r²SCAN gives Ga8BiAs7 in F-43m a magnetic moment per atom of 0.00 μB per atom.
HSE gives orthorhombic SrSnO3 in Pnma a magnetic moment per atom of 0.00 μB per atom.
r²SCAN predicts that the (11-21) surface of Ta2Ni3Ga in P63/mmc has a surface energy γ of 2.55 J/m2.
r2SCAN+U predicts that Mg2MnNb2O8 in C2/c has a bulk modulus B of 143 GPa.
HSE06 with spin-orbit coupling where it matters, averaged at 300 K, over all directions gives Rb₃BP₂ in C2/c a ⟨m_h*⟩ (HSE06) of 2.66 mₑ.
r2SCAN+rVV10 predicts that ordered SrSe₀.₇₅S₀.₂₅ in R-3m has a κ_L along the highest-κ direction at room temperature (r2SCAN, BTE) of 9.09 W/m·K.
r²SCAN gives La3YO6 in R-3 a heat of formation of -3.73 eV per atom.
ensemble Monte Carlo (on r2SCAN's valleys corrected by HSE06) predicts that orthorhombic magnesium silicon nitride has an average electron velocity over the first 50 nm at 100 kV/cm of 1.35 10⁷ cm/s and a v_drift (electrons, F = 100 kV/cm) of 1.44 10⁷ cm/s.
r2SCAN+rVV10 gives Na₂Al₂(PO₄)₂(SO₄) in Cc a bulk modulus B of 121 GPa.
r2SCAN+rVV10 gives Na₄PbSi₂Se₆ in C2 (remark: without LO-TO splitting) a highest phonon wavenumber at q = 0 (without LO–TO splitting) of 524 cm^-1.
r²SCAN gives Sc3TlN in Pm-3m an rms Fermi velocity of 3.54 10⁵ m/s.
r2SCAN+rVV10 predicts that Ba₂Cu₆P₃ in P-6m2 has a bulk modulus B of 87 GPa.
Boltzmann equation in r2SCAN gives chalcopyrite lithium gallium selenide a wave-like tunneling fraction of the lattice thermal conductivity at room temperature from the Boltzmann transport equation with r2SCAN of 1.24 %, a max/min LTC anisotropy at room temperature (DFT-r2SCAN + BTE) of 1.46, a lowest directional κ_L at room temperature (r2SCAN, phonon BTE) of 9.23 W/m·K, a mean relative spectral width of the phonon modes at room temperature from Boltzmann transport theory at the r²SCAN level of 0.93 % and a Tr(κ_L)/3 (r2SCAN, T = 300 K) of 10.64 W/m·K.
Boltzmann equation in the hybrid HSE06 gives LaCrPO₆ in Cc (temperature: 300) (remark: without scattering by spins) a direction-averaged lattice thermal conductivity κ_lat at room temperature from the HSE06 phonon BTE of 3.83 W/m·K, a lattice thermal conductivity along the least conductive direction at room temperature (BTE, HSE06) of 3.03 W/m·K and a κ_L anisotropy (max/min) at room temperature from the HSE06 phonon BTE of 1.45.
vdW-DF3-opt2 predicts that 1T-tin disulfide has a heat of formation of -0.44 eV per atom. Measurements on it find a formation enthalpy of -40 kcal/mol (298 K).
r²SCAN gives Ca₃Au in Pm-3m a maximum local magnetic moment of 0.12 μ_B, a J_s of 0.00 T, a magnitude of the spin polarisation of the Fermi-level density of states of 0.00 % and an energy of the lowest non-ferromagnetic order relative to the ferromagnetic state of -17 meV per magnetic atom.